First-principles data

[r2SCAN meta-GGA] Ca3Ni7B2 (R-3m, #166), cell and coordinates from the r²SCAN meta-GGA: average Fermi velocity = 3.74 ×10⁵ m/s
[HSE06 hybrid DFT] Sr3In11 (Immm, #71), r²SCAN geometry, a < b < c setting: average Fermi velocity = 8.68 ×10⁵ m/s